Simulation summary

Task: estimate the HSE06 result for Sr2IrO3 [Immm].
Answer: calculated band gap 0.00 eV